crystal & symmetry & case & functional & remark & result \\
\hline
an extra In atom in hydrogenated amorphous silicon carbonitride (SiCN:H) with 39% H & - & charge 0, mean over cells' lowest sites & HSE06 on r²SCAN geometries & not checked against measurements; the glass is a bond-switching model & solution energy (against a free In atom) -0.43 eV \\
gas-phase dissociative ionization e⁻ + GaMe → Ga + CH3⁺ + 2 e⁻ & - & - & ωB97M-V//ωB97X-D3(BJ) & not checked against measurements & thermochemical threshold energy at 0 K 12.41 eV \\
gaseous Co(O2CH)2⁺ & - & triplet, cation of: bis(formato)cobalt & ωB97X-D3(BJ) & - & zero-point energy 1.347 eV \\
amorphous In-Ga mixed oxide with a molar In-to-Ga ratio of 1:1 & - & In atom (with a share of the trapped electrons; neighbours O at 2.08, 2.14, 2.19 and 2.21 Å; nearest metal In at 2.93 Å; 2.53 Å from the defect) at interstitial H (charge -1; as a hydroxyl; nearest metals Ga at 2.3 Å, In at 2.5 Å, In at 2.7 Å, In at 2.7 Å and In at 2.9 Å) & r²SCAN ΔSCF & not checked against measurements; a learned potential made the glass; metals trap two of the electrons, and in HSE06 such forms are almost never as stable as charge +1; without the cell's charged background, about 0.2 eV higher per unit of positive charge & core-level In 3d binding-energy shift (relative to its element's mean in the defect-free film) -0.45 eV \\
HF-mediated water attack that cleaves the Si–O bond of Si(OSiH₃)₂(CH₃)-OSiH₃ (a molecular model of a low-κ organosilicate) in aqueous solution & - & with 3 extra water molecules treated explicitly, 1 mol L⁻¹ etchant, direct pathway involving no adduct & ωB97M-V/C-PCM//B3LYP-D4 & this method missed its lab check & Gibbs energy barrier at 25 °C (largest rise from the reactants or any minimum reached first) 114.5 kJ/mol; log10 of the Eyring rate per bond in s⁻¹ (25 °C, 1 mol/L of etchant) -7.3 \\
the reaction Ta((CH3)3CN)(N(CH3)2)(NH)* → Ta((CH3)3CN)(NH)* + N(CH3)2* on N-terminated ε-TaN(10-11) & - & - & RPBE//rev-vdW-DF2 & this method puts whole depositions too far uphill & reaction energy (each species adsorbed separately) 0.42 eV \\
gas-phase dissociative ionization e⁻ + GaCl3(NMe3) → GaCl2(NMe3)⁺ + Cl + 2 e⁻ & - & - & r²SCAN-D4//ωB97X-D3(BJ) & not checked against measurements & thermochemical threshold energy at 0 K 10.88 eV \\
one Ta atom on free-standing monolayer 1H-WS2 with a vacancy of one W and three of its S neighbours (cut from the upper face) & - & - & RPBE on r²SCAN+rVV10 geometries & the same calculation in r2SCAN+rVV10 missed its lab check & binding energy (at its deepest site, against the free atom, positive if bound) 9.27 eV; energy relative to the free atom (at the transition state for passing through) -8.24 eV; energy relative to an adatom on the pristine sheet (at its deepest site) -7.72 eV; energy relative to an adatom on the pristine sheet (at the transition state for passing through) -6.69 eV \\
monoclinic InGaZnO₄ & P2/m & complex of an In vacancy and a Si substitutional on Ga, Ga and Zn ordered in rows, charge -1, spin 1/2, on the In site with 6 O at a mean 2.19 Å, about C1 symmetry, nucleus: In with 6 O at 2.09 to 2.25 Å, 2.24 Å from the atom with the most spin & r²SCAN on HSE06 geometries & the isotropic part lacks core polarization & isotropic ¹¹⁵In hyperfine coupling a -74.7 MHz; axial ¹¹⁵In hyperfine coupling b (A∥ = a + 2b) -2.37 MHz \\
In-Ga-Zn oxide (amorphous, 4:2:3 metal atomic ratio) & - & O atom (neighbours Zn at 1.92 Å (which has 3 O), Ga at 2.10 Å (5 O), In at 2.10 Å (5 O), In at 2.58 Å (6 O); 3.3 Å from the defect) at an O vacancy (charge 0; the missing O was bonded to 1 In, 1 Ga and 1 Zn; nearest metals Ga at 1.5 Å, In at 1.7 Å, Zn at 2.3 Å, In at 3.2 Å and Zn at 3.4 Å) & r2SCAN meta-GGA & such values missed their lab check; a learned potential made the glass & quadrupole coupling C_Q of ¹⁷O 1.69 MHz; field-gradient asymmetry η 0.38 \\
methyl-terminated amorphous SiO₂ with residual OH (2.8 Si-CH₃ and 1.4 OH per nm²), a model of SiOCH & - & tetrakis(dimethylamido)hafnium adsorbed on a full inhibitor layer of bis(dimethylamino)dimethylsilane (bound by SiMe2(NMe2)2 + H* → SiC4H12N* + C2H7N; 0.7 per nm²), A = 1.45 nm², P = 10 Pa & transition-state theory on rev-vdW-DF2//r²SCAN+rVV10 & not checked against measurements; one patch of a glass that a learned potential made; the slab may have a lower form; with estimated vibrations & log10 of the equilibrium fractional coverage by the intact molecule, ignoring reactions (250 °C) -9.1 \\
pristine AlN (101̄0) facet & - & N atom (bonded to 2 C, and to Al of the surface) of intact adsorbed pyridine, adsorbate coverage of 1.08 per nm² & r²SCAN ΔSCF on r²SCAN+rVV10 geometries & not checked against measurements; less sure, as electrons probably drifted into a level that the hole pulls down & core-level N 1s binding-energy shift (relative to N bonded to 2 C in gaseous pyridine) 0.85 eV; final-state (screening) part of the N 1s shift (relative to N bonded to 2 C in gaseous pyridine) -1.64 eV \\